Computed values

Crystal  Space group  Case  Theory  Result
C6 Fe1 Mn2 N6  P-31m  at a temperature of 300 K  r2SCAN  phonon thermal conductivity along the a axis 4.2 W/m·K; b-axis lattice thermal conductivity 4.2 W/m·K; κL,c 4.4 W/m·K
Mo1 O8 Rb1 S2  P-3  at a temperature of 300 K  r²SCAN+U  phononic part of the thermal conductivity 1.5 W/m·K; monoisotopic lattice thermal conductivity 1.5 W/m·K; lattice thermal conductivity κL for 100 nm grains 1.3 W/m·K; lattice contribution to the thermal diffusivity 0.80 mm²/s; heat-capacity-weighted anharmonic phonon linewidth as a percentage of frequency 3.6
YGG (Y3Ga5O12)  -  at a temperature of 600 K  r2SCAN  phononic part of the thermal conductivity 4.5 W/m·K; monoisotopic lattice thermal conductivity 4.5 W/m·K; lattice thermal conductivity κL for 100 nm grains 3.1 W/m·K; lattice contribution to the thermal diffusivity 1.4 mm²/s; volumetric heat capacity at constant volume 3.31 MJ/(m³ K); heat-capacity-weighted anharmonic phonon linewidth as a percentage of frequency 4.0
kieserite-type MgSeO4·H2O  -  at a temperature of 300 K  r2SCAN  phonon thermal conductivity along the a axis 5.4 W/m·K; b-axis lattice thermal conductivity 4.8 W/m·K; κL,c 4.6 W/m·K